Computed values

With HSE12, we obtain for RbSnP (space group R3m) a calculated minimum direct band gap of 1.698 eV and a harmonic average of the effective mass of holes over crystal directions of 0.348 m_e.
Calculations on HfSnS3Se (space group Pm) with HISS yield a calculated minimum direct band gap of 1.962 eV.
Calculations on Ba3SrSi2S8 (space group C2) with HSE06 yield a calculated minimum direct band gap of 4.275 eV, a Hill-averaged shear modulus GH of 16.16 GPa, a Hill-averaged Young's modulus of 41.60 GPa, a Poisson's ratio (Voigt–Reuss–Hill average) of 0.287, a speed of sound (longitudinal, polycrystalline) of 3.953 km s⁻¹ and a vt (polycrystal) of 2.162 km s⁻¹.
Calculations on Ba2CaB2Se4O2 (space group P-1) with DD-RSH-CAM yield a calculated minimum direct band gap of 4.339 eV.
Calculations on NaScBi2O6 (space group R3) (-1.5% biaxial strain in the (0001) plane) with WC yield a calculated minimum direct band gap of 0.914 eV.
Calculations on GaBNAs (space group P-6m2) ((0001) in-plane biaxial strain of -2%) with r2SCAN+D3(BJ) yield a calculated minimum direct band gap of 0.462 eV.
With r2SCANh, we obtain for Hg3Zn5S8 (space group P3m1) a calculated minimum direct band gap of 1.309 eV.
Calculations on Sc2InN3 (space group P-3m1) (at 4 GPa) with r2SCAN0 yield a calculated minimum direct band gap of 4.332 eV.
Calculations on Sn2PbGeSe2Te2 (space group Pm) with HSE06 yield a calculated minimum direct band gap of 0.719 eV.
With LDA, we obtain for CaAgTeCl (space group R-3m) a calculated minimum direct band gap of 1.718 eV.
Calculations on TiZrPtSe6 (space group P312) with HSE06 yield a calculated minimum direct band gap of 1.235 eV.
Calculations on LiNbO3-type zinc metatitanate (space group R3c) (-1.6% uniaxial strain parallel to [1-100]) with DD-RSH-CAM yield a calculated minimum direct band gap of 5.862 eV. In experiments on unstrained ZnTiO3 (R-3), the band gap is 3.1 eV.
Calculations on B5N3PAs (space group Imm2) (at 6 GPa) with PBE0 yield a calculated minimum direct band gap of 1.984 eV.
Calculations on LiBiTi2O6 (space group P4mm) with vdW-DF3-opt1 yield a calculated minimum direct band gap of 2.613 eV.
Calculations on Ba2TlO3Br (space group P4/nmm) with DD-r2SCANH yield a calculated minimum direct band gap of 2.869 eV.
With HISS+SOC, we obtain for Al5P3Sb2 (space group R3m) a calculated minimum direct band gap of 1.313 eV and a harmonic average of the effective mass of holes over crystal directions of 0.268 m_e.